Within PBEsol, a 2D form of PbS is found to have an electron affinity of 2.9 eV.
In₂GaSb₃ (P3m1, No. 156) was studied in PBEsol, where its volume equals 33 Å³ per atom.
Within PET-OMAD-S (machine-learned potential), YSc₃Ga₃N₇ (R3m, No. 160) is found to have a formation energy of -1.2 eV per atom.
A 2D form of GaN was studied in PBEsol, where its mean in-plane Young's modulus of the sheet equals 111.8 N/m.
HfTiMo2C4 (C2/m) was studied in PET-MAD-S 1.6 (machine-learned potential), where its volume equals 11 Å³ per atom.
Within TPSS, WMoP₃As (Cm, No. 8) (remark: doubtful: it includes the strain energy of another functional's geometry) is found to have a formation energy of -0.4 eV per atom.
SnGeC14 (P-4m2) (-1% biaxial strain in the (001) plane) was studied in MACE-MPA-0 (machine-learned potential), where its volume equals 7 Å³ per atom.
Within PBE+D3(BJ), AlB₃N₄ (Imm2, No. 44) is found to have a lattice constant a of 2.638 Å, a lattice constant b of 13.29 Å, a lattice constant c of 4.707 Å, a density of 2.324 g/cm³ and a mean distance to the nearest neighbour of 1.499 Å.
Sr2BiTaO6 (R-3) (+1% biaxial strain in the (0001) plane) was studied in HSE06, where its calculated smallest direct gap equals 3.378 eV.
Within LDA, LiVNBr (P6̄m2, No. 187) (remark: doubtful: it includes the strain energy of another functional's geometry) is found to have a formation energy of -1.1 eV per atom.
C15 Ni₂Y was studied in LDA, where its density of states within about 0.2 eV of the Fermi level equals 0.474 states/eV per atom, its shear modulus (Hill average) equals 55.90 GPa, its Young's modulus (Hill average) equals 148.7 GPa, its elastic constant C11 equals 202.2 GPa, its elastic constant C12 equals 117.5 GPa and its elastic constant C44 equals 67.34 GPa.
Within GFN1-xTB (tight binding), GaB₃N₂P₂ (Cm, No. 8) is found to have a bulk modulus of 158 GPa.
AgIn (C2/m) was studied in PBE, where its volume equals 21 Å³ per atom.
Within rigid-ion Morse (force field), ilmenite-type ZnGeO₃ (R3̄, No. 148) (uniaxial [11̄00] strain of +2%) is found to have a volume of 10 Å³ per atom.
Within PBEsol, Lu4IrAuAg2 (R-3m) (-1.2% uniaxial strain along [0001]) is found to have a mean transverse strain of 0.362 %.
Within PBEsol, Ni₇Si₄ (P6̄m2, No. 187) (biaxially strained by +3% in the (0001) plane, cell otherwise fixed) is found to have a mean distance to the nearest neighbour of 2.327 Å, a shortest distance from Ni to its first shell of neighbours of 2.273 Å and a longest distance from Ni to its first shell of neighbours of 2.599 Å.
KYHf₂O₆ (Amm2, No. 38) (with the lattice vectors of KLaHf₂O₆) was studied in SCAN, where its hole mass (harmonic mean over directions) equals 1.571 m_e.
Within PBE, SiGe₇ (Pmm2, No. 25) (+1% isotropic strain within the (100) plane) is found to have a volume of 24 Å³ per atom.
Co11CuO16 (P2/m) was studied in PBE+U, where its formation energy equals -1.3 eV per atom.
Within PBE, Ru₄GeSi₃ (R3, No. 146) (+1.2% isotropic strain within the (112̄0) plane) (remark: doubtful: the gap is so narrow that the bands may be crossed or inverted) is found to have a calculated smallest direct gap of 0.273 eV.
Li2AuP (P63/mmc) was studied in r²SCAN, where its volume equals 15 Å³ per atom.
FeCo₃ (Pm3̄m, No. 221) was studied in PBE, where its bulk modulus equals 203 GPa.
Within r²SCAN, La₂TaNbO₈ (P2, No. 3) is found to have a formation energy of -3.5 eV per atom.
In the lab, unstrained NiAl3 (Pnma) shows a density of 3.957 g/cm³ (X-ray). Within PBEsol, NiAl₃ (R3̄m, No. 166) (-1.5% isotropic strain within the (0001) plane) is found to have a lattice constant a of 2.774 Å, a lattice constant c of 25.07 Å, a density of 4.163 g/cm³, a mean distance to the nearest neighbour of 2.527 Å, a shortest distance from Al to its first shell of neighbours of 2.444 Å and a longest distance from Al to its first shell of neighbours of 2.829 Å.